{"compound": "Ta2Nb5", "space_group": "I4/mmm, #139", "system": "V_Nb[0] defect (site 1 of 3), 35-site supercell", "method": "r2SCAN+SOC", "D(E) averaged from about 0.4 eV below to about 0.4 eV above EF [states/eV per atom]": 1.315}
{"compound": "BaIn4Ge2", "space_group": "P42/mnm, #136", "system": "Sn_Ge defect, substituted fraction x = 1/8", "method": "DFT-PBEsol", "D(E) averaged from about 0.4 eV below to about 0.4 eV above EF [states/eV per atom]": 0.469}
{"compound": "V4Mo5", "space_group": "C2/m, #12", "system": "(110) surface, t_film = 7.4 Å", "method": "DFT-PBEsol", "surface energy γ [J m⁻²]": 3.4}
{"compound": "Au3Ag9Sn4", "space_group": "P3m1", "system": "Pd substituting for Ag (site 4 of 9), 11.1% Pd", "method": "optB88-vdW", "D(E) averaged from about 0.4 eV below to about 0.4 eV above EF [states/eV per atom]": 0.349}
{"compound": "LaRhGa4Ge2", "space_group": "P4/mmm, #123", "method": "DFT (r2SCAN)", "formation energy from the elements [eV per atom]": -0.5}
{"compound": "PbSnS2", "system": "slab model of the (10-10) surface, approximately 8 Å thick, {211} in cubic notation, with zinc replacing the outermost lead", "method": "DFT-PBEsol", "ionization energy [eV]": 4.8}
{"compound": "TiAuAl2", "space_group": "P4/mmm", "method": "DFT-PBEsol", "cell volume per atom [Å^3/atom]": 16}
{"compound": "Pt3Ag2Cu2", "space_group": "P-1", "method": "DFT (r2SCAN)", "D(E) averaged from about 0.4 eV below to about 0.4 eV above EF [states/eV per atom]": 0.541}